Simulation summary

| crystal | case | functional | remark | ¹⁷O quadrupole coupling C_Q (eQV_zz/h) [MHz] | electric-field-gradient (EFG) asymmetry η |
|---|---|---|---|---|---|
| amorphous InGaZnO4 | O atom (of a hydroxyl; neighbours Zn at 2.08 Å (which has 4 O), In at 2.22 Å (6 O), Zn at 2.26 Å (5 O); H at 0.969 Å; 0.97 Å from the defect) at interstitial H (charge -1; as a hydroxyl; nearest metals Zn at 2.4 Å, Zn at 2.5 Å, In at 2.6 Å, Zn at 3.0 Å and Ga at 3.4 Å) | LAK on r2SCAN geometries | such values missed their lab check; a learned potential made the glass; metals trap two of the electrons, and in HSE06 such forms are almost never as stable as charge +1 | -7.03 | 0.50 |